DFT results

LDA run on Sr2TlInBr6 (space group R3, No. 146) (remark: doubtful: it includes the strain energy of another functional's geometry) finished: formation energy = -1.8 eV atom⁻¹
LDA run on pyrite-type MgO2 (remark: doubtful: it includes the strain energy of another functional's geometry) finished: formation energy = -2.0 eV atom⁻¹; vs measured: formation enthalpy = -148.9 kcal/mol (298 K)